Compound  Symmetry  System  Method  Density of states within about 0.4 eV of the Fermi level [states/eV per atom]
TiNb₁₂Al₃  Pmmm  neutral Al-on-Nb antisite defect (site 4 of 5), calculated in a cell of 32 atoms  HISS  0.757
Ca₂PtPd₃Si₄  P-4m2  neutral Pt-on-Si antisite defect (site 1 of 3), calculated in a cell of 40 atoms  SCAN+rVV10  0.444
Sc₃ZnO  P6₃/m  substitutional C impurity at the O site, substituted fraction x = 1/6  DFT-LDA  0.847
diamond-cubic Ge  Fd-3m  Mg substituting for Ge, 1 in 54  DFT (PBEsol)  0.116